Simulation summary

In9AlSb2As8 (space group P-4, tetragonal); HSE06; calculated band gap 0.60 eV
beta-boron oxide; HSE06; calculated band gap 10.63 eV [measured: B2O3 (amorphous): optical gap = 7.2 eV]
LiMg4S4Cl (space group I4/mmm); HSE06; calculated band gap 4.06 eV
Li3Ni2ZnAs3 (lithium nickel zinc arsenide) (space group Amm2, orthorhombic); r²SCAN+rVV10; calculated band gap 0.00 eV
Si2HCl (space group P3m1); HSE06; calculated band gap 2.64 eV
Tl2GeO3 (space group Cmce); r²SCAN; calculated band gap 2.52 eV
N-Nb2O5 (space group C2/m); r²SCAN; calculated band gap 2.14 eV [measured: Nb2O5 (phase not stated): band gap = 3.4 eV (approximate)]
CsRbGdLuO4 (space group Pmma); r²SCAN+rVV10; calculated band gap 3.16 eV
MgGa2N2 (space group R-3m); HSE06; calculated band gap 2.35 eV
Rb3BiO3 (rubidium bismuth oxide) (space group P2_13, cubic); HSE06; calculated band gap 4.25 eV
PtTe15O48 (space group R-3, rhombohedral); r²SCANh; calculated band gap 0.80 eV
HfTaMo2C4 (hafnium tantalum molybdenum carbide) (space group Pnnm, orthorhombic); r²SCAN; calculated band gap 0.00 eV
Li2CdTe2 (lithium cadmium telluride) (space group P3m1, trigonal); G0W0 with spin-orbit coupling; calculated band gap 2.18 eV
CsBe2Al7V2O18 (space group R-3m, rhombohedral); r²SCAN; calculated band gap 3.17 eV
Hg4Zn3BeSe8 (mercury zinc beryllium selenide) (space group P-4, tetragonal); G0W0 with spin-orbit coupling; calculated band gap 1.24 eV
Al5Si4C4N5 (space group P3m1, trigonal); r²SCAN+rVV10; calculated band gap 0.47 eV